Calculated properties

| Formula | Symmetry | Case | Functional | Result |
|---|---|---|---|---|
| rhombohedral CoPdO₃ | #148 | - | PBEsol | density of electronic states g(E) within roughly 0.4 eV on either side of the Fermi level 0.648 states/eV per atom |
| GaBAs2 | Pmc21 | - | evGW0@r²SCAN | calculated direct gap Eg,dir 1.034 eV |
| Cd4ZnO5 | R3m | at 8 GPa | PBEsol+D3 | volume per atom 14.0 A^3/atom |
| monoclinic C₁₀H₄Br₂N₄S₄ | #14 | under 3 GPa pressure | HSE06+D3(BJ) | wavenumber of the lowest-lying optical phonon at the Brillouin zone centre (negative if imaginary) 40.44 cm^-1 |
| orthorhombic BaBiCuS₃ | #63 | - | MACE-MPA-0 (machine-learned potential) | wavenumber of the lowest-lying optical phonon at the Brillouin zone centre (negative if imaginary) 30.60 cm^-1 |
| MgCd3Se3Te | Pmm2 | - | PBEsol | volume per atom 23.2 A^3/atom |
| trigonal Pt₃HfTeSe₇ | #156 | under 1 GPa pressure | r2SCAN | density of electronic states g(E) within roughly 0.4 eV on either side of the Fermi level 0.242 states/eV per atom |
| Co3Pt5 | P4/mmm | - | r2SCAN | volume per atom 13.9 A^3/atom |
| cubic Ta₃WC₄ | #221 | - | LDA | calculated energy band gap 0.00 eV |
| triclinic AgAuGa₂S₈ | #2 | - | PBEsol | heat of formation -0.19 eV per atom |
| monoclinic Al₂Si₂S₅O | #8 | - | r2SCAN | volume per atom 17.6 A^3/atom |
| monoclinic ZrTaSn₂S₈ | #10 | -1.2% (100) biaxial strain | r²SCAN+D3(BJ) | density of electronic states g(E) within roughly 0.4 eV on either side of the Fermi level 0.190 states/eV per atom; strain-induced change in total energy 1.842 meV per atom; avg. in-plane stress (+ = tension) -1.062 GPa |
| CoNi4Au3 | Cmmm | - | PET-OMat-S (machine-learned potential) | heat of formation 0.12 eV per atom |
| Au2ZnGa3 | P42/mcm | - | PBEsol+D3(BJ) | calculated energy band gap 0.00 eV |
| Y3ScIn4 | Im-3m | - | LDA | density of electronic states g(E) within roughly 0.2 eV on either side of the Fermi level 0.550 states/eV per atom |
| orthorhombic Y₃Cu₄Ge₄ | #71 | - | PET-OMat-S (machine-learned potential) | volume per atom 17.7 A^3/atom |